DFT results

1. cubic Ti3GaN in Pm-3m: Meep, on r2SCAN wire-grid extinction ratio (ER) at λ = 365 nm 27.3 dB, pass-axis transmittance of the wire grid at 365 nm 67 %
2. triclinic Na2Ca2Si5O13 in P-1: r²SCAN atomic volume 13 Å³/atom
3. trigonal CdSb4Te7 in P-3m1: HSE06+D3 magnetic moment 0.0 μB per atom
4. AuAsS in P21/m: r2SCAN+rVV10 bulk modulus 40 GPa
5. orthorhombic Cu2GeTeS2 in Imm2, gap: own, wavelength: 365, period: 100, width: 30, height: 150: r2SCAN, with independent particles optical constant n of the film at a wavelength of 365 nm 3.00, Im(ñ) of the film at 365 nm 1.53
6. triclinic SbSeS5 in P1: HSE06+D3 highest zone-centre vibrational wavenumber from HSE06, excluding the LO shift 518 1/cm, HSE06 Raman efficiency of the most intense line between 150 and 450 cm⁻¹ 990.9 10⁻⁹ per cm and steradian, integrated intensity of the strongest Raman peak between 150 and 450 cm⁻¹ relative to the whole spectrum (HSE06) 7 %, total Raman dS/dΩ (HSE06, non-LO modes, 150–450 cm⁻¹) 8391.9 10⁻⁹ per cm and steradian
7. tetragonal copper magnesium tin sulfide (Cu2MgSnS4) in I-4, (213)-oriented surface: r2SCAN+rVV10 (remark: may be polar) specific surface energy 0.7 J/m2
8. Tm2CuO4 in P21/c: r2SCAN+U mass density 9.26 g cm⁻³, ΔE vs. competing phases 23 meV atom⁻¹
9. HgPb2Sb2 in R-3m, wavelength: 633, thickness: 10: r2SCAN, from the optical spectrum free-carrier plasma energy 7.50 eV
10. hausmannite (trimanganese tetroxide): r²SCAN elastic shear modulus 48 GPa, Young's modulus 130 GPa
11. pyrochlore cadmium pyroniobate, (210)-oriented surface: r²SCAN (remark: perhaps lowered by a distortion) specific surface energy 1.3 J/m2
12. monoclinic lithium magnesium germanate (Li2MgGeO4) in Pc: r²SCAN r2SCAN phonon thermal conductivity in the a direction at 300 K from Boltzmann transport theory 17.26 W/m·K, lattice thermal cond. κ_latt ∥ b (T = 300 K, r2SCAN, Boltzmann eq.) 13.69 W/m·K, lattice thermal conductivity along the c axis at 300 K (BTE, r2SCAN) 15.59 W/m·K, phonon mean free path at which the normalized cumulative κ_L reaches 0.5 (BTE with r2SCAN, T = 300 K) 57.2 nm, isotope-pure κ_ph at T = 300 K, averaged over directions (BTE, r2SCAN) 15.57 W/m·K, four-phonon contribution to the total scattering rate of heat-carrying phonons at 300 K (BTE, r2SCAN) 3.6 %
13. monoclinic Y2MnFeO6 in P2_1/c: r2SCAN+U, with HSE06's ε∞ static ε_r 22
14. hexagonal BaIn2O4 in P6_3: r2SCANh ε_inf 3.47, lowest zone-centre optical mode frequency 19 1/cm, highest Γ-point phonon frequency including LO–TO splitting 739 1/cm
15. orthorhombic ordered MgTe0.75S0.25 in Pmm2: AMSET without the carriers' screening of phonons (r2SCAN's bands fitted to HSE06's, with spin-orbit coupling) relative contribution of polar optical phonons to hole scattering in the pure crystal at 600 K 87 %, p-type power factor anisotropy at 600 K (AMSET, best-axis peak over worst-axis value at the same doping) 20.7, AMSET best-axis power factor S²σ at optimal hole doping at 600 K 9.0 μW/(cm K²), hole conductivity σ_p from AMSET (10¹⁹ holes/cm³, 600 K) 11 S/cm, hole drift mobility μ computed using AMSET at a carrier density of 10¹⁹ cm⁻³ and 600 K 7 cm²/Vs
16. monoclinic SnSeS in P2_1/c, (100)-oriented surface: r2SCAN+rVV10 IP 6.3 eV
17. orthorhombic Mg2MnTiO5 in Ima2: r2SCAN+U atomic volume 11 Å³/atom
18. orthorhombic NbSe5 in Cmcm: r2SCAN+rVV10 ΔE_f -0.5 eV per atom
19. NdCd4O(BO3)3 in Cm: r²SCAN ΔE_f -2.2 eV per atom
20. orthorhombic IrPdB in Fdd2: r²SCAN mass density 13.83 g cm⁻³, ΔE vs. competing phases -52 meV atom⁻¹, atomisation energy per atom 6.11 eV per atom, DOS at the Fermi level 0.405 per eV per atom
21. AgCdAlTe3 in I-42d, (110) surface: r²SCAN IP 5.6 eV
22. rhombohedral Ge3Te4 in R-3m, temperature: 300: HSE06+D3 (remark: without scattering by electrons; metallic, and in good metals electrons carry most of the heat; the lattice part leaves out scattering by electrons, so may be too high) κ_ph at 300 K along the most thermally conductive direction, from the BTE at the HSE06 level 3.29 W/m·K, mean lattice contribution to the thermal conductivity at 300 K with all elements monoisotopic (Boltzmann equation, HSE06) 2.69 W/m·K, κ_L along a at 300 K (HSE06, BTE) 3.29 W/m·K, HSE06 phonon thermal conductivity in the b direction at 300 K from Boltzmann transport theory 3.29 W/m·K, c-axis lattice thermal conductivity at 300 K from the Boltzmann transport equation with HSE06 1.37 W/m·K
23. tetragonal ordered ZnTe0.5S0.5 in I-42d, temperature: 300: Boltzmann equation in r2SCAN average κ_L at 300 K (BTE, r2SCAN) 14.32 W/m·K, minimum over directions of the lattice thermal conductivity κ_l at 300 K from r2SCAN Boltzmann transport 14.18 W/m·K, lattice thermal conductivity anisotropy ratio κ_max/κ_min at 300 K (BTE, r2SCAN) 1.03, mean ratio of phonon line width to phonon frequency at 300 K (DFT-BTE, r2SCAN) 1.52 %, relative coherence contribution to the lattice thermal conductivity at 300 K (BTE, r2SCAN) 0.95 %
24. zircon (ZrSiO4): Boltzmann equation in r2SCAN relative coherence contribution to the lattice thermal conductivity at 300 K (BTE, r2SCAN) 1.66 %, lattice thermal conductivity anisotropy ratio κ_max/κ_min at 300 K (BTE, r2SCAN) 1.20, minimum over directions of the lattice thermal conductivity κ_l at 300 K from r2SCAN Boltzmann transport 20.20 W/m·K, average frequency-normalised phonon broadening at 300 K at the r2SCAN level 0.9 %, average κ_L (r2SCAN, 300 K) 21.52 W/m·K; vs measured: thermal conductivity 5.02 W/(m K) (zircon, ceramic, 298 K)